Computed values

compound, symmetry, method, cell volume per atom [Å3/atom]
YLaAl₄, F4̄3m, DFT (PBEsol), 20.9
Pb₃Ge₂S₂Se₃, R3m, r2SCAN+rVV10, 25.2
CaMg₂AsSb, P3m1, DFT (PBEsol), 25.3
WNbCSn, P-6m2, rev-vdW-DF2, 15.3